Computed values

According to r2SCAN+rVV10, one triplet O2 molecule in a-SiOₓ (x = 1.75, Si₄₀O₇₀ model) (static, min.-energy site, 1 cell, d(center–nearest atom) = 2.97 Å in pristine glass, min. contact d(O···O) = 3.02 Å) (remark: the glass is a bond-switching model; the search can miss sites where the gas takes an electron or reacts) has an atoms-in-molecules (AIM) net molecular charge of -0.01 e, a proportion of the isolated molecule's spin that remains localised on it of 0.99, a molecular bond length of 1.225 Å, a max. glass-atom displacement of 0.03 Å and a glass strain energy of 0.00 eV.
According to r2SCAN+rVV10, one H2 molecule in a-Sc₂O₃ (at one cell's bottleneck, in a ring of 3 Sc and 3 O atoms, centred 1.83 Å from the nearest atom of the undisturbed glass, closest contact H to O 1.87 Å, at the transition state) (remark: a learned potential made the glass; bonds of the glass change; for the intact gas, which may also react with the glass) has an atoms-in-molecules (AIM) net molecular charge of -0.04 e, a molecular bond length of 0.747 Å, a max. glass-atom displacement of 0.43 Å and a glass strain energy of 0.64 eV.
At the r2SCAN+rVV10 level, one N2 molecule in a-MgSiO₃ (most favorable site in one cell, center to nearest glass atom 2.6 Å before insertion, shortest contact after insertion 2.19 Å for N–Mg, no thermal motion) (remark: a learned potential made the glass; bonds of the glass change) shows an atoms-in-molecules (AIM) net molecular charge of -0.07 e, a molecular bond length of 1.112 Å, a max. glass-atom displacement of 0.69 Å and a glass strain energy of 0.17 eV.
At the r2SCAN+rVV10 level, one N2 molecule in a-SnO₂ (most favorable site in one cell, center to nearest glass atom 2.24 Å before insertion, shortest contact after insertion 2.39 Å for N–O, no thermal motion) (remark: a learned potential made the glass; for the intact gas, which may also react with the glass) shows an atoms-in-molecules (AIM) net molecular charge of -0.08 e, a molecular bond length of 1.114 Å, a max. glass-atom displacement of 0.29 Å and a glass strain energy of 0.34 eV.
At the r2SCAN+rVV10 level, one N2 molecule in a-HfAl₂O₅ (at one cell's bottleneck, in a ring of 4 Al, 2 Hf and 6 O atoms, centred 1.58 Å from the nearest atom of the undisturbed glass, closest contact N to O 2.06 Å, at the transition state) (remark: a learned potential made the glass; bonds of the glass change; for the intact gas, which may also react with the glass; the gas is partly an ion, which semilocal DFT favours; one of the path's saddles is unconfirmed, so the barrier may be too low; a lower path may be missing) shows an atoms-in-molecules (AIM) net molecular charge of -0.31 e, a molecular bond length of 1.130 Å, a max. glass-atom displacement of 1.18 Å, a glass strain energy of 3.37 eV and a locked-in strain energy following removal of the guest species of 1.33 eV.
At the r2SCAN+rVV10 level, one N2 molecule in a-TiO₂ (most favorable site in one cell, center to nearest glass atom 2.21 Å before insertion, shortest contact after insertion 2.34 Å for N–O, no thermal motion) (remark: a learned potential made the glass) shows an atoms-in-molecules (AIM) net molecular charge of -0.07 e, a molecular bond length of 1.114 Å, a max. glass-atom displacement of 0.41 Å and a glass strain energy of 0.47 eV.